MnP-type NiGe, ε_[010] = -1.5%, uniaxial / DFT-PBEsol / electron-phonon coupling constant λ: 0.217 / mean free path le of conduction electrons at 300 K: 12.97 nm
Zr6GaSb (space group Pm-3), on the lattice of Ta6GaSb / DFT-r2SCAN / electron-phonon coupling constant λ: 1.020 / mean free path le of conduction electrons at 300 K: 1.652 nm
V2CGe (space group P63/mmc), [1-100], [11-20] shear strain component = +1.12% / DFT-r2SCAN / electron-phonon coupling constant λ: 0.484 / mean free path le of conduction electrons at 300 K: 4.561 nm
TaWMo2As4 (space group Amm2), at the lattice parameters of TaWMo2P4 / DFT-r2SCAN / electron-phonon coupling constant λ: 0.226 / mean free path le of conduction electrons at 300 K: 10.39 nm
ScAgZn2 (space group Fm-3m) / DFT-r2SCAN / electron-phonon coupling constant λ: 0.409 / mean free path le of conduction electrons at 300 K: 7.048 nm
TiW2Sn (space group Ama2) / DFT-PBEsol (remark: doubtful) / electron-phonon coupling constant λ: 0.247 / mean free path le of conduction electrons at 300 K: 6.042 nm
NbVMo4 (space group Cmmm) / DFT-r2SCAN / electron-phonon coupling constant λ: 0.242 / mean free path le of conduction electrons at 300 K: 17.09 nm
Hf3InB (space group Pm-3m) / DFT-r2SCAN (remark: doubtful: two programs disagree under PBEsol) / electron-phonon coupling constant λ: 0.415
HfRhCuAl (space group F-43m) / DFT-r2SCAN / electron-phonon coupling constant λ: 0.703 / mean free path le of conduction electrons at 300 K: 2.825 nm
Cu3Ge (space group Pm-3m) / DFT-r2SCAN / electron-phonon coupling constant λ: 0.331 / mean free path le of conduction electrons at 300 K: 12.99 nm
Sr2PtZn (space group Amm2) / DFT-r2SCAN / electron-phonon coupling constant λ: 0.243 / mean free path le of conduction electrons at 300 K: 10.44 nm
La2ZnSi (space group Amm2), on the lattice of La2AlSi / DFT-r2SCAN (remark: doubtful) / electron-phonon coupling constant λ: 0.564 / mean free path le of conduction electrons at 300 K: 2.706 nm
ZrCu4Al (space group F-43m) / DFT-r2SCAN / electron-phonon coupling constant λ: 0.462 / mean free path le of conduction electrons at 300 K: 3.984 nm
Ti3B4 (space group Immm) / DFT-PBEsol / electron-phonon coupling constant λ: 0.206 / mean free path le of conduction electrons at 300 K: 12.13 nm
TiRu (space group Cmmm) / DFT-PBEsol / electron-phonon coupling constant λ: 0.496 / mean free path le of conduction electrons at 300 K: 6.378 nm
ordered Hf0.25Ti0.75 (space group Cmcm) / DFT-r2SCAN / electron-phonon coupling constant λ: 0.578 / mean free path le of conduction electrons at 300 K: 2.811 nm